Simulation summary

| formula | symmetry | case | theory | remark | result |
|---|---|---|---|---|---|
| initially bare Cu(110), after adsorbing 16.7 N per nm² | - | removal of one surface atom as Cu(g), 0.72 nm² cell | r2SCAN+rVV10 | not checked against measurements; a rebuilt layer, which a real surface needn't reach; an upper bound; the slab may be too thin | ΔE_removal at the most favorable site found, with any ligands drawn from the surface 5.00 eV |
| clean (0001) face of Al₂O₃ in the alpha phase | - | O atom (in C2H3O2; bonded to C; accepting an H bond from O) of reacted acetic acid (split into C2H3O2 (on Al) and H (on O)), θ = 0.73 nm⁻² | PBEsol ΔSCF on r2SCAN+rVV10 geometries | other products may be lower | O 1s BE (vs. E_vac of the adsorbate-free surface, one-point calibration to experiment) 537.16 eV; O 1s binding energy shift relative to the substrate peak 1.70 eV |
| Ga-doped tetragonal (P42/nmc) Hf₀.₅Zr₀.₅O₂ with Ga on 12.5% of cation sites and compensating vacancies on 3.12% of O sites | - | in-plane cell vectors of the polar phase's (111) plane scaled by -2% biaxial strain, own orientation of lowest energy, one special quasi-random Hf₁₄Zr₁₄Ga₄O₆₂ cell | r2SCAN+rVV10 | not checked against measurements; the tetragonal cell is distorted, and is tetragonal only on average | shortest axis of the pseudocubic unit cell 5.033 angstrom; intermediate edge length of the pseudocubic cell 5.063 angstrom; length of the longest pseudocubic cell edge 5.137 angstrom |
| anatase TiO₂:Ca (1 Ca replacing Ti, 1 O vacancy, 8-formula-unit cell) | - | most stable arrangement identified, unstressed, Cm (No. 8), ideal anatase frame with a ≤ b, mechanically clamped monodomain at 0 K | PBEsol | the same calculation in r2SCAN+rVV10 missed its lab check; the anatase cell is probably only metastable; the cell is polar, so this may be a frozen ferroelectric's response | effective k value along a over ±1 MV/cm 65.4; a-axis polarisation induced by a field of 1 MV/cm 5.70 μC cm⁻²; ESD at 1 MV/cm along a 2.61 J/cm³ |
| reaction Ru(EtCp)2(g) + Al(CH3)3(g) → RuAl(s) + 17/7 cyclo[C(CHCH3)CHCHCHCH](g) + 53/14 H2(g) | - | - | optB88-vdW//rev-vdW-DF2 | this method missed its lab check, putting depositions too far uphill | electronic energy change of the reaction, ΔE 2.72 eV; reaction free energy at 200 °C with each gas at 1 bar -0.50 eV; reaction free energy at 300 °C with each gas at 1 bar -1.02 eV; reaction free energy at 400 °C with each gas at 1 bar -1.55 eV |
| Ru(C₂H₅)F₄(ads) → Ru(C₂H₄)F₄(ads) + H(ads) on the Ru(0001) surface | - | - | harmonic transition-state theory on r2SCAN+rVV10//rev-vdW-DF2 | the same calculation in rev-vdW-DF2 missed its lab check on barriers | log10(k_1/s⁻¹), forward step, T = 200 °C 6.0; log10(k_1/s⁻¹), forward step, T = 300 °C 7.1; log10(k_1/s⁻¹), forward step, T = 400 °C 7.9; log10 of the reverse rate constant in s⁻¹ at 300 °C, per site at unit coverages 3.1 |
| HCOOH adsorbed on Mo(110) with an F precoverage of 10.7 nm⁻² | - | slab cell with a surface area of 1.12 nm² | RPBE//rev-vdW-DF2 | the same calculation in rev-vdW-DF2 missed its lab check on clean surfaces; the layer rearranges into a higher form than its reference, and a lower one may exist; the layer has a lower arrangement that the search missed | adsorption energy (negative values indicate binding) -0.36 eV; adsorption energy relative to that on the clean surface (positive = destabilized) 0.31 eV |
| slab of Si₀.₅Ge₀.₅(100) with OH and H bonded to the Si and Ge atoms of each dimer, respectively, on alternating sides of the row | - | etch step (*Ge)(*GeH)(*Si)Si(OH) + HBr(g) → (*Ge)(*GeH)SiBr(OH) + *SiH (HBr breaking the Si-Si back bond), silicon atom with starting bonds of 1.66 Å to oxygen, 2.36 Å to silicon and 2.40 and 2.47 Å to germanium, losing the 2.36 Å bond, 1.22 nm² simulation cell | r2SCAN+rVV10 | not checked against measurements; one random arrangement of the alloy; other bonds change too | product energy relative to the separated reactants -0.67 eV |
| monoclinic hafnium oxide | P2₁/c | Ba-on-Hf substitution, total spin moment of 0 μB in the 0 charge state and 1 μB in the -1 charge state | HSE06 | one charge is never the lowest (negative U); such values missed their lab check | ħω_eff, charge state q = 0, along the 0/-1 configuration coordinate 45 meV; reorganization energy in charge state -1, from the optimized geometry of charge state 0 4.03 eV; Huang–Rhys factor on the q = -1 potential energy surface, starting from the q = 0 structure 130; ħω_eff, charge state q = -1, along the 0/-1 configuration coordinate 29 meV |
| amorphous SiO2 with 4.1 OH per nm² | - | reaction O-H* + SiMe(OMe)3 → O-SiMe(OMe)2* + MeOH (first ligand exchange), 1.45 nm² cell | r2SCAN+rVV10 | one patch of a glass that a learned potential made | final-state Si–O bond length (new bond) 1.63 angstrom |
| second intermediate in the cleavage of the Sc–N bond of the ScN cluster model Sc(OH)₂(H₂O)-NHSc(OH)₂(H₂O) by HF₂⁻ in aqueous solution | - | 3 further explicit waters, etchant at 1 mol/L, a path on which the metal first binds the new group; at this point: with the bond whole and a new group other than water on the metal | B3LYP-D4/C-PCM | - | Sc(central)–N(leaving) bond length 2.249 angstrom |
| Cl-loss channel forming Rh(OH)⁻ in DEA to gaseous RhCl(OH) | - | - | ωB97M-V//ωB97X-D3(BJ) | not checked against measurements; a ground state's spin is unsure; spin-contaminated | thermochemical threshold at 0 K 2.50 eV |
| bare Ir(111) surface | - | reaction MoO2Cl2 → MoO2Cl* + Cl*, 10 Pa gas pressure, 1.02 nm² cell | transition-state theory on r2SCAN+rVV10 | this method missed its lab check on sticking probabilities; a higher saddle may lie on the way; the adsorbed molecule has a nearly broken bond; the product can fall back, so it assumes a further step that takes 1 s | lg(r_net / s⁻¹) per site, competing pathways excluded, T = 150 °C 3.7; lg(r_net / s⁻¹) per site, competing pathways excluded, T = 250 °C 3.2; lg(r_net / s⁻¹) per site, competing pathways excluded, T = 350 °C 2.8; lg(r_net / s⁻¹) per site, competing pathways excluded, T = 450 °C 2.4 |
| cubic diamond (carbon) | - | Cu on a lattice site, dopant-favourable growth limit, (Δμ_Cu, Δμ_C) = (0, 0.12) eV with respect to the elements | r2SCAN with HSE06 band edges | not converged with the cell's size; an unsure finite-size correction; not checked against measurements | E_f(q = -3, E_F = E_VBM) 22.06 eV |
| the reaction CH2C* → CHC* + H* on Ni/Si-terminated NiSi(111) | - | - | harmonic transition-state theory on RPBE//rev-vdW-DF2 | - | log10(k_1/s⁻¹), forward step, T = 200 °C -2.3; log10(k_1/s⁻¹), forward step, T = 300 °C 0.5; log10(k_1/s⁻¹), forward step, T = 400 °C 2.4; log10 of the reverse rate constant in s⁻¹ at 300 °C, per site at unit coverages 4.1 |
| SiHF₂ on the (111) surface of rhodium | - | - | rev-vdW-DF2 | - | q_ads (Bader) 0.25 e; ΔΦ_ads at an area of 1.01 nm² per adsorbate 0.35 eV; maximum harmonic vibrational wavenumber of the adsorbate 2127 cm⁻¹ |
| a C dangling bond (backed by three Si) with added SH near the interface of SiO2 on the polar faces of 4H-SiC | - | 0.9 Å into the 4H-SiC from interface 2, the C face, (000-1), of 4H-SiC against SiO2 | HSE06 | one site in one model; one charge is only metastable; a lower structure may be missing; this method missed its lab check | defect level (+2/+1) above E_V of 4H-SiC -0.45 eV |
| beta-silicon nitride | P6₃/m | H–C complex (Hᵢ–C_N), charge state -1, total spin 1/2, N site with CN = 3 (avg. N–Si 1.74 Å), point group ≈ Cs | HSE06 | this charge is never the stable one | total spin population on the C atoms 0.02 electrons; total spin population on the H atoms 0.01 electrons; total spin population on the N atoms 0.35 electrons; total spin population on the Si atoms 0.62 electrons |
| InGaZnO4 | P2/m | Zn on Ga's site next to interstitial H, Ga and Zn ordered in rows, charge +1, spin 1/2, about C1 symmetry, nucleus: Zn with 5 O at 1.93 to 2.17 Å, part of the defect, 2.06 Å from the atom with the most spin | DD-PBE0 on HSE06 geometries | the isotropic part lacks core polarization | a_iso(⁶⁷Zn) -13.1 MHz; ⁶⁷Zn anisotropic hyperfine constant b (A∥ = a + 2b) -0.67 MHz |
| AlBr₂Cl(ads) → AlBr₂(ads) + Cl(ads) on Al-terminated Al₃Ti(110) | - | - | rev-vdW-DF2 | this method missed its lab check | energy barrier for the surface reaction from the adsorbed initial state 0.19 eV; transition-state energy referenced to the vapour-phase reactant -1.97 eV |
| gaseous SnMe3(SiH3) | - | name: trimethyl(silyl)tin | CCSD(T)//ωB97X-D3(BJ) | not checked against measurements; the ion is at best metastable | AEA -0.27 eV; anion VDE 0.94 eV |
| dissociation of adsorbed cyclo[CH(SiCl)CHCHCHCH] into adsorbed Cp and SiCl on the Si-terminated (112) surface of tetragonal MoSi₂ | - | - | harmonic transition-state theory on RPBE//rev-vdW-DF2 | the surface itself rearranges; a lower minimum than the products' lies just after the saddle | log10 of the reverse rate constant in s⁻¹ at 300 °C, per site at unit coverages 7.7 |
| TiN(001)/m-HfO₂(010)/TiN(001) stack | - | Hf atom (bonded to 5 O at 1.95 to 2.41 Å and 1 N at 2.19 Å; 3.2 Å from the defect's centre; 2.3 Å into the monoclinic HfO2(010) from the electrode's outer plane) at an O vacancy (4.2 Å into the monoclinic HfO2(010) from the electrode's outer plane) in a stack | r2SCAN ΔSCF | atoms' shifts narrowly missed their lab check; one small model of the interface; the stack has a lower, rebuilt form; atoms move off their sites; without the defect, a final state screened by an electron from the metal, up to 1 eV under the poorly screened one; a final state screened by an electron from the metal, up to 1 eV under the poorly screened one; the frozen core made Hf's shifts 21% too large in test molecules | ΔBE (Hf 4f, same atom, with defect minus without) -0.15 eV |
| wurtzite Ga₀.₇₅Sc₀.₂₅N with 16.7% Gd on the cation sublattice | - | 0 GPa, Ga₂₈Sc₁₂Gd₈N₄₈ quasirandom supercell, single configuration | LDA | not checked against measurements | open-circuit LA velocity along c, v_L^D 6.15 km/s |